Simulation summary

crystal & space group & case & functional & remark & result \\
\hline
(010) TaMoSi surface & #46 & thickness t = 12.0 Å & PET-OMat-S (machine-learned potential) & - & surface energy 2.82 J/m2 \\
RbKMgH4 & I4mm & neutral K-on-Rb antisite, 63-atom cell, from the pure elements & PBEsol+D3(BJ) & doubtful: it includes the strain energy of another functional's geometry & formation energy 0.00 eV \\
Mg2CdZn2Se5 & #119 & Vac_{Se} (q = 0) (next to 2 Cd and 2 Zn), calculated in a cell of 30 atoms & DD-PBE0 & - & calculated widest gap near the Fermi level 2.656 eV; calculated gap between filled and empty levels 2.656 eV \\
CrB-type zirconium monosilicide & - & Al_{Si}, 1 out of 12 & GGA-PBEsol & - & substitution energy 0.87 eV \\